Simulation summary

According to r2SCAN, the tetragonal Al<sub>2</sub>FeSc (110) surface (space group P4/mmm) (4.1 Å thick film) (remark: doubtful) has a spin polarisation near the Fermi level of -25.29 %.